| Compound | Case | Functional | Remark | Result |
|---|---|---|---|---|
| atomic N on the W(110) surface | the most weakly bound atom of an adsorbed layer of 10.5 N atoms/nm² (6 per cell), with the others left on the surface, most stable site | rev-vdW-DF2 | - | maximum host displacement Δr_max due to all N atoms in the cell 0.25 angstrom; total strain energy of the substrate in the simulation cell, arising from all its N atoms 1.11 eV |
| atomic N on the Si-terminated C49-TiSi2(021) surface | axes a < c < b, the most weakly bound atom of an adsorbed layer of 4.9 N atoms/nm² (4 per cell), with the others left on the surface, most stable site | rev-vdW-DF2 | the real surface would probably be partly covered by its own adatoms | maximum host displacement Δr_max due to all N atoms in the cell 0.36 angstrom; total strain energy of the substrate in the simulation cell, arising from all its N atoms 1.05 eV |
| subsurface interstitial B under the stepped Ir(211) surface | 1.4 B atoms/nm², most stable site up to 2.15 Å deep | rev-vdW-DF2 | - | Δr_max (host atoms) 1.07 angstrom; deformation energy E_def of the host lattice 1.37 eV |
| Si-terminated CoSi2(111) with S at the transition state for inward diffusion | 2.0 S atoms/nm², between its most stable site on the surface and that up to 2.58 Å deep | rev-vdW-DF2 | the saddle leads to a state with a displaced host atom | Δr_max (host atoms) 0.61 angstrom; deformation energy E_def of the host lattice 1.92 eV |
| the transition state for diffusion of S into the Si-terminated TaSi2(10-12) surface | 1.0 S atoms/nm², between its most stable site up to 2.15 Å deep and that 2.15 to 4.3 Å deep | rev-vdW-DF2 | the saddle leads to a state with a displaced host atom | Δr_max (host atoms) 1.13 angstrom; deformation energy E_def of the host lattice 4.30 eV |
| transition state of carbon in-diffusion at the Si–Ti-terminated TiSi(210) surface | axes b < c < a, 1.0 C atoms/nm², between its most stable site up to 2.15 Å deep and that 2.15 to 4.3 Å deep | rev-vdW-DF2 | - | Δr_max (host atoms) 0.33 angstrom; deformation energy E_def of the host lattice 0.88 eV |
| transition state for diffusion of Si into the Al-terminated γ-TiAl(110) surface | indices of the four-atom cell, 1.5 Si atoms/nm², between its most stable site up to 2.15 Å deep and that 2.15 to 5 Å deep | rev-vdW-DF2 | the saddle leads to a state with a displaced host atom | Δr_max (host atoms) 0.70 angstrom; deformation energy E_def of the host lattice 3.20 eV |
| subsurface interstitial N under the Al/Ir-terminated IrAl(110) surface | the most weakly bound atom of an adsorbed layer of 5.9 N atoms/nm² (3 per cell), with the others left on the surface, most stable site 2.15 to 4.3 Å deep | rev-vdW-DF2 | the layer reconstructs the surface, and other reconstructions may be lower; a whole plane shifted sideways, so it may depend on the slab's size | maximum host displacement Δr_max due to all N atoms in the cell 0.81 angstrom; total strain energy of the substrate in the simulation cell, arising from all its N atoms 3.01 eV |